Ga₃In₃PSb₅ (No. 8), B_Ga center (site 1 of 3), x_B = 16.7% / HSE / lattice constant a 14.34 Å / lattice constant b 4.352 Å / lattice constant c 12.34 Å / mean distance from the doped site to its 4 nearest neighbours 2.280 Å / change in volume per atom -3.875 %
BiAcNa₂Se₄ (No. 10) / r²SCAN / lattice constant a 7.453 Å / lattice constant b 4.362 Å / lattice constant c 7.523 Å
NbTaO₅ (No. 5), Cl_O center (site 1 of 6), site fraction 1/20 / r²SCAN / lattice constant a 12.94 Å / lattice constant b 4.985 Å / lattice constant c 5.652 Å / mean distance from the doped site to its 3 nearest neighbours 2.444 Å / change in volume per atom 5.216 %
Cd9Hg6TeSe14 (Cm) / HSE / lattice constant a 14.50 Å / lattice constant b 13.13 Å / lattice constant c 10.71 Å
Cu₂Rh₃Y (No. 191) / r²SCAN / lattice constant a 5.214 Å / lattice constant c 4.029 Å
Cu₃Ni₂Co (No. 6) / GGA-PBEsol / lattice constant a 4.292 Å / lattice constant b 2.476 Å / lattice constant c 6.107 Å / density 9.389 g/cm³ / mean distance to the nearest neighbour 2.447 Å / mean distance from Co to its 12 nearest neighbours 2.475 Å
BaAgSbSe3 (P21/m) / GGA-PBEsol / lattice constant a 8.522 Å / lattice constant b 4.231 Å / lattice constant c 9.360 Å / density 6.159 g/cm³ / mean distance to the nearest neighbour 2.814 Å / β of the conventional cell 105.2 °
Hf₅Ge₃ (No. 193), Mg_Hf center (15-fold site), site fraction 1/20 / r²SCAN / lattice constant a 7.945 Å / lattice constant c 5.562 Å / mean distance from the doped site to its 15 nearest neighbours 3.235 Å / change in volume per atom 0.131 %
Bi₂TiZr₆ (No. 189), Hf_Zr center (14-fold site), x_Hf = 8.33% / r²SCAN / lattice constant a 7.825 Å / lattice constant c 3.933 Å / mean distance from the doped site to its 2 nearest neighbours 2.719 Å / change in volume per atom -0.242 %
InSc₂YN (No. 123) / r²SCAN / lattice constant a 4.503 Å / lattice constant c 4.749 Å
Ta2VO6 (P42/mnm), Ti substituting for V, 1 in 4 / r²SCAN (remark: not the ground state) / lattice constant a 4.776 Å / lattice constant c 9.112 Å / mean distance from the doped site to its 6 nearest neighbours 2.090 Å / change in volume per atom 0.167 %
Ga₇InBa₂ (No. 115) / r²SCAN / lattice constant a 4.631 Å / lattice constant c 10.88 Å
double perovskite IrSm₂MgO₆ / GGA-PBEsol (remark: doubtful) / lattice constant a 5.406 Å / lattice constant b 5.602 Å / lattice constant c 9.398 Å / density 8.729 g/cm³ / mean distance to the nearest neighbour 2.057 Å / β of the conventional cell 124.9 °
GaPt₂Mg (No. 139) / r²SCAN / lattice constant a 4.056 Å / lattice constant c 7.261 Å
SnCo₂Mn (No. 225), Cu_Mn center, site fraction 1/8 / GGA-PBEsol / lattice constant a 5.896 Å / mean distance from the doped site to its 8 nearest neighbours 2.566 Å / change in volume per atom -0.225 %
AuMn₂CrN (No. 3), Sb_Au center, site fraction 1/6 / GGA-PBEsol (remark: doubtful) / lattice constant a 3.884 Å / lattice constant b 3.849 Å / lattice constant c 3.892 Å / mean distance from the doped site to its 12 nearest neighbours 2.743 Å / change in volume per atom -0.707 %